{"formula": "InGaZnO4 quenched into the amorphous state at 270 K ps⁻¹", "case": "O atom (bonded to 1 Ga and 3 Zn; 2.86 Å from the defect) at an O vacancy holding two H (charge 0; as two H on metals; the missing O was bonded to 3 Zn; nearest metals Zn at 1.6 Å, Zn at 2.1 Å, Zn at 2.3 Å, Zn at 3.1 Å and In at 3.7 Å)", "xc": "LAK on r2SCAN geometries", "remark": "such values missed their lab check; a learned potential made the glass", "¹⁷O QCC (C_Q) [MHz]": -3.02}